First-principles data

Compound; System; Method; Result
halite-structured AlN with a cation-site Ca occupancy of 12.5% and compensating nitrogen vacancies making up 4.17% of the N sublattice; σ = 0, single SQS configuration, Al₄₂Ca₆N₄₆; r2SCAN+rVV10; "effective coordination number of Al 5.4; mean bond length of Al 2.024 Å; effective coordination number of Ca 5.6; mean bond length of Ca 2.277 Å; effective coordination number of N 5.3; mean bond length of N 2.034 Å"
lithium and hafnium co-doped AlN, hexagonal BN-like polymorph with planarity enforced, 8.33% and 16.7% of cation sites respectively; σ = 0, single SQS configuration, Al₃₆Hf₈Li₄N₄₈; r2SCAN+rVV10; "effective coordination number of Al 4.5; mean bond length of Al 1.958 Å; effective coordination number of Hf 4.8; mean bond length of Hf 2.081 Å; effective coordination number of Li 4.6; mean bond length of Li 2.099 Å"
calcium and hafnium co-doped AlN, hexagonal BN-like polymorph with planarity enforced, 8.33% and 8.33% of cation sites respectively; -3% biaxial strain relative to the wurtzite phase's (0001) plane, one Al₄₀Ca₄Hf₄N₄₈ SQS cell; r2SCAN+rVV10; "effective coordination number of Al 3.3; mean bond length of Al 1.788 Å; effective coordination number of Ca 4.0; mean bond length of Ca 2.154 Å; effective coordination number of Hf 4.0; mean bond length of Hf 2.004 Å"
Be-Hf codoped zincblende AlN with 8.33% and 8.33% of the cations replaced, respectively; σ = 0, single SQS configuration, Al₄₀Be₄Hf₄N₄₈; r2SCAN+rVV10; "effective coordination number of Al 4.0; mean bond length of Al 1.893 Å; effective coordination number of Hf 4.0; mean bond length of Hf 2.024 Å; effective coordination number of Be 3.9; mean bond length of Be 1.836 Å"